Calculated properties

MnS2 in Pa-3; DFT-PBEsol; a-axis lattice constant 5.437 Å
AlGaAs$_{2}$ in P1, point defect Sn$_\text{Ga}$ (site 1 of 3), 1 of 6 replaced; DFT (LDA); a-axis lattice constant 4.022 Å; length of lattice vector b 6.550 Å; c 10.54 Å; ⟨d$_{NN}$⟩ (dopant site, 4-fold coordination) 2.621 Å; relative change in volume per atom 2.748 %
WB$_{4}$ in Immm; DFT-PBEsol; a-axis lattice constant 2.957 Å; length of lattice vector b 4.952 Å; c 5.773 Å
TaNbAl6 in P4/mmm; DFT-PBEsol; a-axis lattice constant 3.823 Å; c 8.532 Å
TaZrHfSe$_{6}$, two-dimensional crystal; DFT-PBEsol; a-axis lattice constant 3.614 Å; length of lattice vector b 18.83 Å; thickness d from the bottommost to the topmost atom 3.258 Å
TaHfTe$_{4}$ in P2/m; rev-vdW-DF2; a-axis lattice constant 6.583 Å; length of lattice vector b 3.793 Å; c 6.744 Å; density 8.578 g/cm^3; mean NN distance 2.827 Å; ∠(a, c) of the conventional cell 90.03 deg
alpha-FeBiO$_{3}$, point defect Cd$_\text{Bi}$, 1 of 6 replaced; DFT-PBE; a-axis lattice constant 5.567 Å; c 13.89 Å; ⟨d$_{NN}$⟩ (dopant site, 6-fold coordination) 2.390 Å; relative change in volume per atom -3.035 %
InGaAl2O6 in R3, Pb substituting for In, 1 in 4; DFT-PBEsol; a-axis lattice constant 5.065 Å; c 13.44 Å; ⟨d$_{NN}$⟩ (dopant site, 6-fold coordination) 2.312 Å; relative change in volume per atom 1.329 %
Sn$_{2}$S$_{3}$Te in Ima2, point defect In$_\text{Sn}$ (next to 4 S and 2 Te), 1 of 8 replaced; DFT-PBE; a-axis lattice constant 7.499 Å; length of lattice vector b 11.05 Å; c 7.627 Å; ⟨d$_{NN}$⟩ (dopant site, 6-fold coordination) 2.767 Å; relative change in volume per atom -1.908 %
GeSi$_{2}$N$_{4}$ in Cc; DFT-PBEsol; a-axis lattice constant 6.561 Å; length of lattice vector b 9.359 Å; c 5.705 Å
W$_{2}$TaTi in Pmmm, point defect Sc$_\text{Ta}$, 1 of 8 replaced; DFT-PBEsol; a-axis lattice constant 3.172 Å; length of lattice vector b 4.496 Å; c 4.524 Å; ⟨d$_{NN}$⟩ (dopant site, 8-fold coordination) 2.786 Å; relative change in volume per atom 0.409 %
VTaC$_{2}$ in R$\bar{3}$m, point defect Mo$_\text{Ta}$, 1 of 7 replaced; DFT-PBEsol; a-axis lattice constant 3.044 Å; c 14.73 Å; ⟨d$_{NN}$⟩ (dopant site, 6-fold coordination) 2.192 Å; relative change in volume per atom -0.466 %